Relaxed structures from a DFT study of interstitial Cu at the P core of the Lomer edge dislocation in GaP (F-43m)

They can include metastable forms and reference structures, such as a clean host or a free molecule. Learned potentials proposed many of the starting structures, and made any amorphous part.

The defect in the dipole's cell (CuGa280P280, charge +1), relaxed in r2SCAN:
561
Lattice="19.1433 -19.3605 -1.9294 19.1434 19.3605 1.9258 0 0 15.4207" pbc="T T T"
Ga 19.178 -17.293 -0.005
P 21.195 -15.914 -0.004
P 17.385 -15.845 0.001
Ga 19.667 -11.769 -0.005
Ga 23.503 -11.808 -0.004
Ga 15.913 -11.677 -0.006
Ga 12.149 -11.512 -0.004
P 25.497 -10.462 -0.003
P 21.602 -10.39 -0.004
P 10.209 -10.254 -0.001
P 14.08 -10.261 -0.005
P 17.822 -10.337 -0.006
Ga 8.284 -6.418 0.002
Ga 12.127 -6.418 -0.004
Ga 15.884 -6.308 -0.007
Ga 19.607 -6.227 -0.004
Ga 23.465 -6.209 -0.003
Ga 27.387 -6.139 -0.002
Ga 31.319 -6.139 -0.002
P 10.207 -5.17 0
P 6.455 -5.022 0.004
P 13.958 -5.022 -0.005
P 17.668 -4.842 -0.003
P 21.475 -4.829 -0.002
P 25.359 -4.77 -0.002
P 33.344 -4.777 -0.002
P 29.352 -4.693 -0.002
Ga 8.991 -1.201 0.002
Ga 11.419 -1.203 0
Ga 29.931 -1.238 -0.003
Ga 5.324 -0.789 0.001
Ga 15.097 -0.792 -0.001
Ga 1.481 -0.708 -0.001
Ga 18.95 -0.714 0
Ga 22.834 -0.661 -0.001
Ga 26.821 -0.573 -0.002
Ga 35.888 -0.638 -0.004
Cu 32.256 -0.517 -0.004
P 18.784 -18.641 1.921
Ga 21.404 -14.551 1.924
Ga 17.595 -14.5 1.926
P 23.414 -13.206 1.923
P 19.552 -13.132 1.925
P 15.834 -12.998 1.922
Ga 10.208 -8.966 1.926
Ga 14.077 -8.97 1.922
Ga 17.833 -8.999 1.922
Ga 21.611 -9.001 1.923
Ga 25.491 -9.03 1.926
P 8.271 -7.705 1.93
P 12.145 -7.705 1.924
P 15.951 -7.622 1.922
P 19.697 -7.594 1.924
P 23.537 -7.615 1.924
P 27.417 -7.573 1.929
Ga 10.2 -3.896 1.927
Ga 6.562 -3.715 1.933
Ga 13.847 -3.713 1.922
Ga 17.476 -3.486 1.924
Ga 21.29 -3.454 1.924
Ga 25.215 -3.369 1.93
Ga 33.482 -3.36 1.914
Ga 29.378 -3.228 1.927
P 8.452 -2.439 1.928
P 11.956 -2.443 1.931
P 4.91 -2.126 1.927
P 15.505 -2.128 1.927
P 19.287 -2.063 1.927
P 23.136 -2.029 1.924
P 35.566 -2.024 1.913
P 27.129 -1.937 1.942
P 31.595 -1.904 1.908
Ga 7.868 1.829 1.927
Ga 12.546 1.824 1.93
Ga 3.893 2.016 1.926
Ga 16.525 2.011 1.929
Ga 20.386 2.061 1.928
Ga 24.169 2.123 1.922
Ga 34.565 2.127 1.898
Ga 31.001 2.535 1.907
Ga 27.685 2.601 1.942
P 10.21 2.978 1.928
P 6 3.325 1.924
P 14.418 3.319 1.932
P 18.37 3.44 1.931
P 22.188 3.499 1.93
P 25.741 3.79 1.936
P 32.943 3.753 1.921
P 29.367 4.113 1.926
Ga 8.274 7.415 1.927
Ga 12.145 7.415 1.928
Ga 16.057 7.55 1.93
Ga 19.893 7.589 1.931
Ga 23.642 7.692 1.93
Ga 27.412 7.851 1.926
P 10.209 8.878 1.928
P 14.064 8.898 1.929
P 17.959 8.967 1.931
P 21.733 9.027 1.931
P 25.481 9.1 1.929
Ga 19.95 13.138 1.929
Ga 23.672 13.052 1.932
Ga 16.097 13.152 1.928
P 18.083 14.534 1.927
P 21.891 14.52 1.928
Ga 19.164 -17.301 3.849
P 21.183 -15.919 3.849
Ga 15.911 -11.676 3.849
P 17.821 -10.337 3.85
Ga 15.884 -6.307 3.849
P 33.345 -4.771 3.847
Ga 35.857 -0.668 3.844
Ga 31.92 -0.59 3.837
P 34.047 0.801 3.839
Ga 33.04 5.079 3.841
Ga 29.357 5.362 3.849
P 17.364 -15.863 3.85
Ga 19.666 -11.769 3.852
Ga 23.501 -11.81 3.852
Ga 12.15 -11.509 3.852
P 25.496 -10.464 3.853
P 21.601 -10.39 3.851
P 10.21 -10.252 3.854
P 14.08 -10.259 3.851
Ga 8.284 -6.418 3.858
Ga 12.127 -6.417 3.851
Ga 19.606 -6.226 3.851
Ga 23.46 -6.213 3.853
Ga 27.384 -6.134 3.858
Ga 31.322 -6.128 3.855
P 10.207 -5.17 3.855
P 6.455 -5.022 3.86
P 13.958 -5.021 3.851
P 17.668 -4.841 3.852
P 21.476 -4.829 3.852
P 25.357 -4.777 3.853
P 29.346 -4.676 3.859
Ga 8.988 -1.2 3.858
Ga 11.418 -1.202 3.856
Ga 5.314 -0.789 3.856
Ga 15.098 -0.792 3.855
Ga 1.459 -0.711 3.853
Ga 18.953 -0.714 3.855
Ga 22.836 -0.669 3.853
Ga 26.771 -0.579 3.853
P 7.422 0.505 3.852
P 12.992 0.5 3.859
P 3.515 0.669 3.852
P 16.9 0.665 3.857
P 20.772 0.717 3.856
P 24.651 0.796 3.855
P 28.224 1.293 3.85
P 30.467 1.285 3.853
Ga 10.209 4.451 3.856
Ga 6.16 4.712 3.853
Ga 14.255 4.708 3.858
Ga 18.156 4.806 3.858
Ga 21.97 4.855 3.858
Ga 25.652 5.102 3.862
P 8.252 5.965 3.855
P 12.166 5.964 3.857
P 16.146 6.15 3.859
P 20.011 6.222 3.859
P 23.715 6.375 3.861
P 27.422 6.572 3.854
P 31.287 6.573 3.851
Ga 10.209 10.325 3.856
Ga 14.07 10.332 3.858
Ga 17.948 10.359 3.858
Ga 21.722 10.365 3.859
Ga 25.481 10.391 3.857
P 16.023 11.744 3.856
P 23.607 11.738 3.859
P 12.143 11.788 3.859
P 19.86 11.769 3.857
Ga 18.265 15.913 3.853
Ga 22.082 15.877 3.856
P 20.273 17.3 3.851
P 18.779 -18.644 5.779
Ga 21.399 -14.554 5.777
Ga 17.585 -14.509 5.778
P 23.41 -13.209 5.777
P 19.544 -13.138 5.777
P 15.834 -12.995 5.778
Ga 10.208 -8.965 5.782
Ga 14.077 -8.969 5.778
Ga 17.832 -8.999 5.777
Ga 21.61 -9.001 5.779
Ga 25.491 -9.031 5.781
P 8.272 -7.705 5.785
P 12.145 -7.704 5.78
P 15.951 -7.621 5.777
P 19.697 -7.594 5.779
P 23.537 -7.617 5.78
P 27.417 -7.573 5.783
Ga 10.2 -3.896 5.783
Ga 6.559 -3.714 5.789
Ga 13.848 -3.712 5.777
Ga 17.479 -3.486 5.78
Ga 21.298 -3.455 5.78
Ga 25.234 -3.377 5.779
Ga 33.468 -3.376 5.776
Ga 29.361 -3.235 5.777
P 8.45 -2.44 5.784
P 11.955 -2.442 5.786
P 4.905 -2.127 5.782
P 15.507 -2.129 5.783
P 19.293 -2.064 5.782
P 23.151 -2.032 5.781
P 35.548 -2.03 5.776
P 27.156 -1.929 5.781
P 31.547 -1.928 5.78
Ga 7.863 1.827 5.781
Ga 12.546 1.823 5.785
Ga 3.885 2.013 5.78
Ga 16.527 2.011 5.785
Ga 20.39 2.059 5.784
Ga 24.174 2.121 5.783
Ga 34.526 2.114 5.769
Ga 27.701 2.572 5.778
Ga 31 2.568 5.775
P 10.208 2.977 5.783
P 5.994 3.323 5.779
P 14.419 3.319 5.787
P 18.373 3.439 5.786
P 22.192 3.497 5.785
P 25.758 3.774 5.783
P 32.942 3.77 5.777
P 29.352 4.12 5.779
Ga 8.273 7.413 5.783
Ga 12.144 7.413 5.784
Ga 16.057 7.549 5.786
Ga 19.894 7.589 5.787
Ga 23.641 7.694 5.788
Ga 27.413 7.852 5.781
P 10.209 8.876 5.783
P 14.065 8.897 5.785
P 17.959 8.967 5.786
P 21.733 9.029 5.788
P 25.481 9.101 5.784
Ga 19.949 13.138 5.784
Ga 23.672 13.052 5.787
Ga 16.097 13.152 5.784
P 18.082 14.535 5.78
P 21.89 14.52 5.783
Ga 19.164 -17.301 7.708
P 17.364 -15.863 7.706
P 21.183 -15.92 7.705
Ga 19.665 -11.77 7.702
Ga 23.5 -11.811 7.705
Ga 15.911 -11.676 7.707
Ga 12.15 -11.51 7.708
P 25.495 -10.466 7.706
P 21.6 -10.391 7.704
P 10.21 -10.253 7.71
P 14.079 -10.259 7.705
P 17.821 -10.337 7.705
Ga 8.284 -6.418 7.713
Ga 12.127 -6.417 7.707
Ga 15.884 -6.307 7.704
Ga 19.607 -6.226 7.706
Ga 23.462 -6.212 7.707
Ga 27.385 -6.132 7.708
Ga 31.321 -6.131 7.708
P 10.206 -5.17 7.711
P 6.454 -5.022 7.715
P 13.958 -5.021 7.706
P 17.669 -4.841 7.708
P 21.477 -4.829 7.708
P 25.361 -4.774 7.708
P 33.342 -4.773 7.708
P 29.352 -4.662 7.708
Ga 8.987 -1.2 7.713
Ga 11.417 -1.201 7.711
Ga 5.311 -0.79 7.711
Ga 15.1 -0.792 7.71
Ga 1.455 -0.713 7.71
Ga 18.956 -0.715 7.71
Ga 22.841 -0.671 7.71
Ga 35.856 -0.671 7.706
Ga 26.79 -0.581 7.709
Ga 31.914 -0.585 7.707
P 7.42 0.504 7.708
P 12.993 0.499 7.714
P 3.511 0.668 7.708
P 16.902 0.665 7.712
P 20.776 0.715 7.711
P 24.66 0.789 7.71
P 34.039 0.791 7.706
P 28.23 1.295 7.708
P 30.471 1.294 7.708
Ga 10.208 4.45 7.71
Ga 6.157 4.71 7.707
Ga 14.256 4.707 7.713
Ga 18.157 4.805 7.713
Ga 21.972 4.855 7.712
Ga 25.66 5.092 7.71
Ga 33.042 5.086 7.706
Ga 29.352 5.362 7.708
P 8.251 5.963 7.709
P 12.165 5.963 7.711
P 16.147 6.149 7.714
P 20.012 6.221 7.714
P 23.722 6.369 7.712
P 27.42 6.574 7.709
P 31.284 6.573 7.706
Ga 10.21 10.324 7.711
Ga 14.07 10.332 7.712
Ga 17.949 10.358 7.713
Ga 21.721 10.368 7.714
Ga 25.482 10.392 7.712
P 16.023 11.744 7.711
P 23.607 11.738 7.714
P 12.142 11.79 7.711
P 19.858 11.77 7.712
Ga 18.257 15.909 7.708
Ga 22.075 15.877 7.71
P 20.263 17.299 7.707
P 18.783 -18.642 9.637
Ga 21.403 -14.552 9.631
Ga 17.595 -14.5 9.63
P 23.413 -13.207 9.632
P 19.551 -13.132 9.629
P 15.834 -12.998 9.635
Ga 10.208 -8.966 9.637
Ga 14.077 -8.97 9.634
Ga 17.833 -8.999 9.632
Ga 21.609 -9.002 9.632
Ga 25.491 -9.032 9.632
P 8.271 -7.705 9.64
P 12.145 -7.705 9.635
P 15.951 -7.622 9.632
P 19.697 -7.594 9.634
P 23.536 -7.618 9.633
P 27.417 -7.573 9.633
Ga 10.2 -3.895 9.638
Ga 6.559 -3.714 9.644
Ga 13.848 -3.712 9.632
Ga 17.479 -3.486 9.635
Ga 21.298 -3.455 9.637
Ga 25.234 -3.377 9.637
Ga 33.468 -3.376 9.64
Ga 29.361 -3.235 9.639
P 8.45 -2.44 9.639
P 11.956 -2.442 9.64
P 4.905 -2.127 9.638
P 15.507 -2.129 9.638
P 19.293 -2.064 9.638
P 23.151 -2.032 9.638
P 35.548 -2.03 9.637
P 27.156 -1.929 9.637
P 31.547 -1.928 9.636
Ga 7.863 1.827 9.636
Ga 12.546 1.823 9.64
Ga 3.885 2.013 9.636
Ga 16.527 2.01 9.639
Ga 20.39 2.059 9.639
Ga 24.174 2.121 9.638
Ga 34.526 2.114 9.642
Ga 27.701 2.571 9.639
Ga 31 2.567 9.64
P 10.208 2.976 9.638
P 5.994 3.323 9.634
P 14.419 3.318 9.642
P 18.373 3.439 9.641
P 22.192 3.497 9.639
P 25.758 3.774 9.636
P 32.942 3.77 9.635
P 29.352 4.12 9.637
Ga 8.273 7.412 9.636
Ga 12.145 7.413 9.638
Ga 16.058 7.549 9.64
Ga 19.894 7.588 9.641
Ga 23.642 7.694 9.637
Ga 27.413 7.852 9.638
P 10.209 8.876 9.637
P 14.064 8.896 9.639
P 17.959 8.967 9.641
P 21.732 9.028 9.64
P 25.481 9.101 9.639
Ga 16.098 13.15 9.638
Ga 19.948 13.139 9.64
Ga 23.671 13.053 9.642
P 18.079 14.535 9.638
P 21.888 14.521 9.638
Ga 19.178 -17.293 11.563
P 21.194 -15.915 11.559
P 17.385 -15.845 11.555
Ga 19.667 -11.769 11.559
Ga 23.502 -11.809 11.56
Ga 15.913 -11.677 11.562
Ga 12.149 -11.512 11.565
P 25.496 -10.463 11.561
P 21.602 -10.39 11.56
P 10.209 -10.254 11.565
P 14.08 -10.261 11.561
P 17.822 -10.337 11.56
Ga 8.284 -6.418 11.568
Ga 12.127 -6.418 11.562
Ga 15.884 -6.308 11.559
Ga 19.606 -6.226 11.562
Ga 23.46 -6.213 11.561
Ga 27.384 -6.134 11.558
Ga 31.322 -6.128 11.562
P 10.207 -5.17 11.566
P 6.455 -5.022 11.57
P 13.958 -5.022 11.561
P 17.668 -4.841 11.563
P 21.476 -4.829 11.564
P 25.357 -4.777 11.563
P 33.345 -4.771 11.57
P 29.346 -4.676 11.558
Ga 8.988 -1.2 11.567
Ga 11.417 -1.201 11.566
Ga 5.314 -0.789 11.566
Ga 15.098 -0.792 11.565
Ga 1.459 -0.711 11.567
Ga 18.953 -0.714 11.565
Ga 22.836 -0.669 11.566
Ga 35.857 -0.668 11.569
Ga 26.771 -0.579 11.565
Ga 31.92 -0.59 11.578
P 7.422 0.505 11.563
P 12.992 0.5 11.569
P 3.515 0.669 11.563
P 16.9 0.665 11.568
P 20.772 0.716 11.567
P 24.651 0.796 11.566
P 34.047 0.801 11.573
P 28.224 1.292 11.566
P 30.467 1.285 11.562
Ga 10.209 4.45 11.565
Ga 6.16 4.711 11.562
Ga 14.255 4.707 11.568
Ga 18.156 4.806 11.568
Ga 21.97 4.855 11.567
Ga 25.652 5.102 11.558
Ga 33.04 5.079 11.57
Ga 29.357 5.362 11.567
P 8.252 5.964 11.564
P 12.166 5.963 11.566
P 16.147 6.149 11.568
P 20.011 6.221 11.568
P 23.715 6.375 11.563
P 27.422 6.572 11.565
P 31.287 6.573 11.561
Ga 10.21 10.324 11.565
Ga 14.07 10.332 11.565
Ga 17.949 10.358 11.568
Ga 21.722 10.365 11.568
Ga 25.481 10.391 11.567
P 16.023 11.744 11.566
P 23.607 11.738 11.569
P 12.142 11.79 11.565
P 19.859 11.769 11.567
Ga 18.257 15.909 11.567
Ga 22.076 15.877 11.567
P 20.263 17.299 11.564
P 18.817 -18.636 13.489
Ga 21.406 -14.55 13.488
Ga 17.597 -14.5 13.488
P 23.415 -13.205 13.488
P 19.553 -13.131 13.487
P 15.833 -12.999 13.489
Ga 10.208 -8.966 13.492
Ga 14.077 -8.97 13.488
Ga 17.833 -8.999 13.487
Ga 21.611 -9.001 13.489
Ga 25.491 -9.03 13.488
P 8.271 -7.705 13.495
P 12.145 -7.705 13.49
P 15.951 -7.622 13.487
P 19.697 -7.594 13.489
P 23.537 -7.616 13.49
P 27.417 -7.573 13.487
Ga 10.2 -3.896 13.493
Ga 6.562 -3.715 13.498
Ga 13.847 -3.713 13.487
Ga 17.476 -3.486 13.49
Ga 21.29 -3.454 13.492
Ga 25.215 -3.37 13.486
Ga 33.482 -3.36 13.502
Ga 29.377 -3.228 13.489
P 8.452 -2.439 13.494
P 11.956 -2.443 13.495
P 4.91 -2.127 13.494
P 15.505 -2.128 13.493
P 19.287 -2.063 13.493
P 23.136 -2.029 13.494
P 35.566 -2.024 13.5
P 27.129 -1.937 13.475
P 31.594 -1.904 13.507
Ga 7.868 1.828 13.491
Ga 12.546 1.824 13.495
Ga 3.893 2.016 13.49
Ga 16.525 2.011 13.495
Ga 20.387 2.061 13.494
Ga 24.169 2.123 13.499
Ga 34.565 2.127 13.513
Ga 31.001 2.535 13.509
Ga 27.685 2.601 13.475
P 10.21 2.978 13.493
P 6 3.325 13.489
P 14.418 3.319 13.497
P 18.37 3.44 13.496
P 22.188 3.499 13.494
P 25.741 3.79 13.484
P 32.943 3.753 13.491
P 29.367 4.113 13.49
Ga 8.274 7.413 13.491
Ga 12.145 7.413 13.493
Ga 16.057 7.549 13.495
Ga 19.894 7.588 13.496
Ga 23.642 7.692 13.494
Ga 27.412 7.851 13.493
P 10.209 8.876 13.492
P 14.065 8.897 13.493
P 17.959 8.967 13.496
P 21.733 9.027 13.496
P 25.481 9.1 13.495
Ga 19.95 13.138 13.495
Ga 23.672 13.052 13.497
Ga 16.097 13.152 13.493
P 18.082 14.534 13.494
P 21.89 14.52 13.494
P 7.429 0.507 15.418
P 12.992 0.5 15.425
P 3.53 0.671 15.418
P 16.898 0.666 15.423
P 20.768 0.718 15.422
P 24.651 0.795 15.421
P 34.105 0.825 15.416
P 30.458 1.235 15.418
P 28.19 1.368 15.418
Ga 10.209 4.451 15.421
Ga 6.161 4.712 15.418
Ga 14.255 4.708 15.424
Ga 18.155 4.807 15.423
Ga 21.969 4.855 15.423
Ga 25.655 5.097 15.42
Ga 33.04 5.075 15.416
Ga 29.354 5.356 15.418
P 8.253 5.965 15.42
P 12.166 5.964 15.422
P 16.146 6.151 15.424
P 20.011 6.222 15.424
P 23.718 6.372 15.422
P 27.422 6.57 15.42
P 31.286 6.569 15.417
Ga 10.21 10.325 15.419
Ga 14.07 10.332 15.42
Ga 17.949 10.359 15.423
Ga 21.722 10.365 15.424
Ga 25.481 10.391 15.422
P 16.023 11.744 15.421
P 23.607 11.738 15.424
P 12.143 11.788 15.417
P 19.859 11.768 15.422
Ga 18.265 15.913 15.421
Ga 22.082 15.877 15.421
P 20.273 17.3 15.42
